Computed values

Formula, System, Functional, Remark, Result
"nitrogen-on-oxygen substitutional defect in InGaZnO4 (amorphous, low density, 5.53 g/cm³)", "Fermi level at the conduction band minimum, against ½N2 and ½O2", DD-PBE0, "a learned potential made the glass; not checked against measurements, and a related check on crystals missed; a single hole may be bound too weakly", standard deviation over sites of the formation energy (charge 0) 0.20 eV
O vacancy holding one H in amorphous In-Ga oxide (In:Ga = 1:5), "Fermi level at the conduction band minimum, against ½O2 and ½H2", HISS, a learned potential made the glass; not checked against measurements, standard deviation over sites of the formation energy (charge +1) 0.42 eV
interstitial H in amorphous In-Ga-Zn oxide (In:Ga:Zn = 3:1:1), "Fermi level at the conduction band minimum, against ½H2", HISS, "a learned potential made the glass; not checked against measurements; some of its traps are shallow in r2SCAN, and may ionise in a larger cell", standard deviation over sites of the formation energy (charge -1) 0.34 eV
N on O's site in amorphous In-Zn oxide (In:Zn = 1:5), "Fermi level at the conduction band minimum, against ½N2 and ½O2", DFT-r2SCAN, "a learned potential made the glass; not checked against measurements, and a related check on crystals missed; a single hole may be bound too weakly", standard deviation over sites of the formation energy (charge 0) 0.12 eV
oxygen vacancy (V_O) in amorphous indium gallium zinc oxide with In:Ga:Zn = 4:1:1, "Fermi level at the conduction band minimum, against ½O2", HSE06 (relaxed in HSE06), a learned potential made the glass; not checked against measurements, standard deviation over sites of the formation energy (charge +2) 0.57 eV
"V_O filled by two H in amorphous In-Ga-Zn-O, In:Ga:Zn = 5:1:6", "Fermi level at the conduction band minimum, against ½O2 and ½H2", DFT-HSE06, "a learned potential made the glass; not checked against measurements; some of its traps are shallow in r2SCAN, and may ionise in a larger cell", standard deviation over sites of the formation energy (charge 0) 0.31 eV
"O vacancy with two H inside, in amorphous GaZnO (cation ratio Ga:Zn = 1:1)", "Fermi level at the conduction band minimum, against ½O2 and ½H2", HSE06 (relaxed in HSE06), a learned potential made the glass; not checked against measurements, standard deviation over sites of the formation energy (charge +2) 0.55 eV; standard deviation over sites of the formation energy (charge 0) 0.38 eV
oxygen vacancy (V_O) in amorphous indium gallium zinc oxide with In:Ga:Zn = 2:3:1, "Fermi level at the conduction band minimum, against ½O2", HSE06 (relaxed in HSE06), a learned potential made the glass; not checked against measurements, standard deviation over sites of the formation energy (charge +2) 0.77 eV